Calculated properties

DFT-PBEsol run on GaAlPSb (space group I212121) finished: formation energy from the elements = -0.24 eV atom⁻¹
MACE-MPA-0 (machine-learned potential) run on intermetallic MnPt7 (space group No. 139) finished: formation energy from the elements = -0.20 eV atom⁻¹
hybrid DFT (HSE06) run on intermetallic Rh5Cd (space group No. 123) finished: formation energy from the elements = 0.00 eV atom⁻¹
DFT (r2SCAN) run on ordered Mg0.4Zn0.6S0.4Se0.2Te0.4 (space group No. 8) finished: formation energy from the elements = -0.97 eV atom⁻¹
vdW-DF3-opt1 run on intermetallic LaCuZnGa2 (space group No. 119) finished: formation energy from the elements = -0.50 eV atom⁻¹
DFT (LDA) run on CsClF6 (space group No. 166) finished: formation energy from the elements = -1.51 eV atom⁻¹
hybrid DFT (HSE06) run on intermetallic TiPtCu2 (space group No. 123) finished: formation energy from the elements = -0.29 eV atom⁻¹
DFT-PBEsol run on MgSn2WO6 (magnesium tin tungsten oxide) (space group No. 146) finished: formation energy from the elements = -1.93 eV atom⁻¹